{"compound": "wurtzite Al0.75Sc0.25N with Gd on 2.08% of the cation sites", "system": "stress-free, one quasi-random Al35Sc12GdN48 cell, uniform polarization reversal through the layered hexagonal structure", "method": "LDA", "remark": "not checked against measurements", "ferroelectric switching barrier [meV per formula unit]": 88.7, "energy difference between the reversed and initial states at fixed dopant positions [meV per formula unit]": 8.9}
{"compound": "clean Cu(111)", "system": "reaction [C5HF6O2]* + HfCp(NMe2)3 → NMe2* + [C5HF6O2]Hf(C5H5)(NMe2)2* (HfCp(NMe2)3 = (cyclopentadienyl)tris(dimethylamido)hafnium) at a full inhibitor layer of hexafluoroacetylacetone (enol) (bound by Hhfac → C5HO2F6* + ½ H2; 2.7 per nm²), 1.48 nm² cell", "method": "optB88-vdW//r2SCAN+rVV10", "remark": "not checked against measurements; from a constrained structure, not a true saddle", "transition-state energy relative to the separated reactants [eV]": 1.20, "reaction barrier from the adsorbed state [eV]": 2.05}
{"compound": "amorphous Ta2O5 with 4.7 OH per nm²", "system": "bis(ethylcyclopentadienyl)ruthenium adsorbed, 1.27 nm² cell, gas at 10 Pa", "method": "transition-state theory on optB88-vdW//r2SCAN+rVV10", "remark": "not checked against measurements; one patch of a glass that a learned potential made; the slab has a lower form", "common logarithm of the fraction of sites occupied by the intact molecule at equilibrium at 250 °C, disregarding reactions": -0.2}
{"compound": "bare Ru(0001) as against amorphous SiO₂ with 4.1 × 10¹⁴ OH/cm²", "system": "initial uptake of tricarbonyl(2,3-dimethylbutadiene)ruthenium after the inhibitor trimethoxy(propyl)silane (100 Pa; a layer with a one-molecule gap in each cell wherever it stays), precursor at 10 Pa", "method": "transition-state theory on optB88-vdW//r2SCAN+rVV10 (no better than guessing on published processes)", "remark": "r2SCAN+rVV10 missed its lab check on sticking probabilities; first steps on ideal surfaces, not a film's selectivity; one patch of a glass that a learned potential made; the slab has a lower form; this approach missed its lab check on selectivity; uptake on Ru(0001) is rough", "log10 of the ratio of the uptake rate on Ru(0001) to that on SiO₂ at 250 °C": 16.5, "log10 of the ratio of the uptake rate on Ru(0001) to that on SiO₂ at 350 °C": 15.0}
{"compound": "gaseous Zn(C2H5)(acac)", "system": "10 Pa in 100 Pa of N2, acac: acetylacetonate", "method": "unimolecular rate theory on r2SCAN-D4//PBE0-D3(BJ)", "remark": "the same calculation in ωB97M-V missed its lab check on main-group rates", "decadic logarithm of the overall unimolecular decomposition rate by single-step reactions, in s⁻¹, at 100 °C": -13.5, "decadic logarithm of the overall unimolecular decomposition rate by single-step reactions, in s⁻¹, at 200 °C": -8.0, "decadic logarithm of the overall unimolecular decomposition rate by single-step reactions, in s⁻¹, at 300 °C": -4.1, "decadic logarithm of the overall unimolecular decomposition rate by single-step reactions, in s⁻¹, at 400 °C": -0.7, "temperature where the summed rate of all one-step unimolecular decomposition channels equals 0.01 s⁻¹ [°C]": 360}
{"compound": "AlN(0001) with a 3:4 ratio of adsorbed F to top-layer Al", "system": "Al atom (in AlCl2; bonded to 2 Cl, and to 2 F of the surface) of reacted AlCl3 (split into AlCl2 (on Al and F) and Cl (on Al)), coverage 1.00 per nm²", "method": "r2SCAN ΔSCF on r2SCAN+rVV10 geometries", "remark": "its lab check passed, but had no case like this; the slab has an unscreened polarization field; the slab's own field lowers the top's lines by roughly 0.55 eV against the substrate's; its calibration, in a metal, may not carry over; other products may be lower", "Al 2p3/2 core-level binding energy (CLBE, from the surface's pre-adsorption vacuum level, aligned to one measured peak) [eV]": 82.58}
{"compound": "Ta(NH)Cl₃* → Ta(HCl)NCl₂* on the N-terminated ε-TaN(10-11) surface", "method": "harmonic transition-state theory on RPBE//rev-vdW-DF2", "remark": "no saddle, and the path may rise further", "log10 of the forward rate coefficient in s⁻¹ at 200 °C": -7.7, "log10 of the forward rate coefficient in s⁻¹ at 300 °C": -3.9, "log10 of the forward rate coefficient in s⁻¹ at 400 °C": -1.2, "log10(k_rev/s⁻¹) at 300 °C": 8.4}
{"compound": "SiBr₂N(CH₃)₂* → SiBrN(CH₃)₂* + Br* on Si-terminated TiSi(210) (b < c < a)", "method": "harmonic transition-state theory on rev-vdW-DF2", "remark": "this method missed its lab check on barriers", "log10 of the forward rate coefficient in s⁻¹ at 200 °C": 12.3, "log10 of the forward rate coefficient in s⁻¹ at 300 °C": 12.3, "log10 of the forward rate coefficient in s⁻¹ at 400 °C": 12.3, "log10 of the reverse reaction rate per site in s⁻¹ at unit coverages and 300 °C": 10.9}
{"compound": "ligand-exchange pathway from Al(C₂H₅)₃ + Si₂H₆ to AlH(C₂H₅)₂ + CH₃CH₂SiH₂SiH₃ in the gas phase", "method": "transition-state theory with Eckart tunneling on ωB97M-V//ωB97X-D3(BJ)", "remark": "not checked against measurements", "log10 per-collision reaction probability (HPL, 100 °C)": -18.0, "log10 per-collision reaction probability (HPL, 200 °C)": -15.5, "log10 per-collision reaction probability (HPL, 300 °C)": -13.8, "log10 per-collision reaction probability (HPL, 400 °C)": -12.6}
{"compound": "the fcc Cu(111) / Y-terminated CrB-type YSi(010) junction", "system": "listed from the bottom up, matched at 6:2 surface cells, strained by up to 1.1%, close-packed rows parallel", "method": "PBEsol", "remark": "the same calculation in r2SCAN missed its lab check; an idealized interface", "work of adhesion between lower Cu and upper YSi [J/m^2]": 2.14}
{"compound": "a Si dangling bond (backed by two Si and one O) near the interface of SiO2 on Si(001) (model 3)", "system": "0.7 Å into the Si from interface 2, total charge 0, reaction: Si• + H2 → Si-H + H", "method": "r2SCAN", "remark": "one path at one site in one model; the released atom ends up bonded, not free; the same calculation in HSE06 missed its lab check", "formation energy of the initial state from the neutral dangling bond and gas-phase H₂ [eV]": 0.52, "TS energy referenced to the separated reactants, neutral dangling bond and gas-phase H₂ [eV]": 0.95, "EFS − E(DB⁰) − E(H₂, gas) [eV]": 0.47, "total-energy change from separated reactants to separated products [eV]": 1.30}
{"compound": "antipolar orthorhombic Pbca Hf₀.₅Zr₀.₅O₂", "system": "clamped to the polar phase's (001) plane at +3% biaxial strain, in its own lowest orientation, one quasi-random Hf16Zr16O64 cell", "method": "LDA", "remark": "not checked against measurements", "shortest pseudocubic lattice parameter [Å]": 4.841, "intermediate pseudocubic lattice constant [Å]": 5.147, "maximum pseudocubic lattice parameter [Å]": 5.354}
{"compound": "Al₀.₈₃Sc₀.₁₇N (wurtzite), Lu content 4.17% of cation sites", "system": "stress-free, one quasi-random Al38Sc8Lu2N48 cell", "method": "r2SCAN+rVV10", "unit-cell volume per cation site [Å^3]": 22.33, "c-to-a ratio": 1.568, "ū (cell-averaged internal parameter)": 0.3877}
{"compound": "NH₃ adspecies on the Si termination of Mo₅Si₃(110)", "method": "rev-vdW-DF2", "remark": "this method missed its lab check", "adsorption energy E_ads (negative = bound) [eV]": -0.92}
{"compound": "amorphous In-Ga-Zn oxide (In:Ga:Zn = 10:1:1)", "system": "In atom (bonded to 6 O; 2.64 Å from the defect) at interstitial H (charge +1; as a hydroxyl; nearest metals In at 2.6 Å, In at 2.6 Å, Ga at 2.7 Å, In at 3.1 Å and Zn at 3.2 Å)", "method": "HSE06 on r2SCAN geometries", "remark": "such values missed their lab check, which had only other elements; a learned potential made the glass; the sign means little, as η is near 1", "¹¹⁵In C_Q [MHz]": 114}
{"compound": "hydroxyl-covered monoclinic ZrO₂(-111) with a bridging OH density of 4.5 × 10¹⁴ cm⁻²", "system": "surface Zr atom (bonded to 6 O, and to O of the adsorbate; 1.2 Å below the adsorbate-free surface's top heavy atom) beside reacted EtCOOH (split into C3H5O2 (on Zr) and H (on O)), coverage 0.75 per nm²", "method": "r2SCAN+rVV10", "remark": "other products may be lower", "minimum bond distance r_min(Zr–O) [Å]": 2.07, "max. Zr-O bond distance [Å]": 2.26, "r(Zr_surf–O_ads) [Å]": 2.18}
{"compound": "zinc-blende SiGe", "space_group": "F-43m, no. 216", "system": "Si-site Ga (GaSi), an ordered alloy, charge -1, atom: Ge with 3 Si at 2.39 Å and 1 Ga at 2.41 Å, 2.4 Å from the defect", "method": "r2SCAN ΔSCF", "remark": "such values missed their lab check; one k-point can split like atoms by about 0.3 eV", "ΔBE(Ge 2p) vs. defect-free bulk [eV]": -0.62, "initial-state contribution to the Ge 2p core-level shift relative to the perfect crystal [eV]": -0.60, "screening contribution to the Ge 2p binding-energy shift with respect to the pristine crystal [eV]": -0.02}
{"compound": "gaseous Mn(iPr-amd)", "system": "name: (N,N'-diisopropylacetamidinato)manganese", "method": "ωB97M-V//ωB97X-D3(BJ)", "remark": "not checked against measurements", "vertical ionization energy [eV]": 5.95, "adiabatic ionisation energy [eV]": 5.72, "electron affinity at the fixed neutral geometry [eV]": 0.32, "adiabatic EA [eV]": 0.48, "VDE (anion) [eV]": 0.55}
{"compound": "aqueous conversion of [FeF2(OH)(H2O)3] (distorted octahedral, sextet) to [FeF2(OH)(H2O)] (tetrahedral, sextet)", "system": "balanced by liquid water", "method": "ωB97M-V/SMD//B3LYP-D4 with no outer waters", "remark": "not checked against measurements", "ΔG° at 25 °C [kJ mol⁻¹]": 11.7}
{"compound": "bare Mo(110)", "system": "reaction C6H6N* + H2O → aniline + OH* at a full inhibitor layer of aniline (bound by aniline → C6H6N* + ½ H2; 2.6 per nm²), 1.54 nm² cell", "method": "RPBE//r2SCAN+rVV10", "remark": "r2SCAN+rVV10 missed its lab check on layers' densities and losses", "reaction barrier from the adsorbed state [eV]": 1.78, "transition-state energy relative to the separated reactants [eV]": 1.77, "reaction energy before product desorption, relative to the separated reactants [eV]": 1.39, "reaction energy between isolated reactants and isolated products [eV]": -0.03, "reaction energy from the separated reactants to the separated products, with the surface annealed [eV]": -0.50, "E_des of the gaseous product [eV]": -1.43}
{"compound": "the aqueous oxidation of the Ge-H bond of GeH(GeH3)2-H (a cluster model of germanium) by HO2⁻", "system": "no further explicit waters, etchant at 1 mol/L, one-step oxidation", "method": "PBE0-D3(BJ)/SMD//B3LYP-D4", "remark": "this method missed its lab check; B3LYP-D4 and ωB97M-V disagree, so the saddle may be misplaced; with so few waters the separated reactants lie too high, so the etchant seems too reactive; ωB97M-V's barriers for Ge and SiGe are far above those from measured etch rates", "overall free-energy barrier ΔG‡ (25 °C, largest climb from the reactants or any earlier minimum) [kJ mol⁻¹]": 84.7, "log10 of the per-bond transition state theory rate in s⁻¹ at 25 °C in 1 M etchant": -2.0}
{"compound": "pre-reaction complex of the gas-phase reaction MoOF₄ + Si(CH₃)(OSiH₃)₃ → MoO(CH₃)F₃ + SiF(OSiH₃)₃", "system": "singlet; second reactant: a molecular model of a methyl; surface modeled: a low-k organosilicate", "method": "PBE0-D3(BJ)//ωB97X-D3(BJ)", "remark": "not checked against measurements", "enthalpy relative to the separated reactants at 298 K [kJ mol⁻¹]": -51.6}
{"compound": "Si₂₂C₂₂O₃₃H₆₆ model of organosilicate glass (SiCOH) with a methyl-to-silicon ratio of 1", "system": "reaction Si-CH3 + H2 → Si-H + CH4 of one molecule with one Si-CH3 bond, at one 1.86 Å bond picked for a low transition state, with the attacked Si bonded to 2 O and 2 C, and the leaving C to 3 H and 1 Si at angles of 110°, 111° and 112° to the bond", "method": "r2SCAN+rVV10", "remark": "not checked against measurements; the glass is a bond-switching model", "pre-reactive complex energy relative to the separated reactants (free molecule and empty glass) [eV]": -0.07}
{"compound": "amorphous Ga2O3", "system": "O atom (bonded to 4 Ga; 3.16 Å from the defect) at an O vacancy holding one H (charge +1; as H on metal; the missing O was bonded to 3 Ga; nearest metals Ga at 1.7 Å, Ga at 1.9 Å, Ga at 2.1 Å, Ga at 3.3 Å and Ga at 3.4 Å)", "method": "LAK on r2SCAN geometries", "remark": "such values missed their lab check; a learned potential made the glass", "nuclear quadrupole coupling constant C_Q of ¹⁷O [MHz]": 2.49}